Computed values

Q: What does r2SCAN give for SrPtAgGa2 (P4/nmm)?
A: The Drude plasma frequency is 4.72 eV, the root-mean-square Fermi velocity is 5.97 ×10⁵ m/s, the ρλ is 13.7 ×10⁻¹⁶ Ω m², the minimum unscreened plasma frequency is 3.72 eV, the max. plasma freq. is 5.15 eV and the ρ × λ (best axis) is 11.2 ×10⁻¹⁶ Ω m².

Q: What does r2SCAN give for orthorhombic perovskite SrRhO3?
A: The orbital-resolved DOS at EF for Sr 4d (eV⁻¹ per Sr atom) is 0.047, the orbital-resolved DOS at EF for Rh 4d (eV⁻¹ per Rh atom) is 1.09 and the orbital-resolved DOS at EF for O 2p (eV⁻¹ per O atom) is 0.29.

Q: What does r2SCAN+U give for Sr2ScCrO6 (C2/m)?
A: The enthalpy of formation is -2.98 eV per atom.

Q: What does r2SCAN+rVV10 give for Tl4Ru2OCl10 (I4/mmm, no. 139)?
A: The O NQCC (absolute value) is 1.62 MHz and the highest-frequency O NQR line is 0.486 MHz.